formula  space group  method  remark  excess enthalpy over a mechanical mixture of P4mm TiMoWO₉ and P4mm HfMoWO₉ [meV atom⁻¹]
ordered Hf₀.₅Ti₀.₅MoWO₉  No. 107  PET-OMat-S (machine-learned potential)  doubtful: the cell and its end members may not have kept one structure  -6.867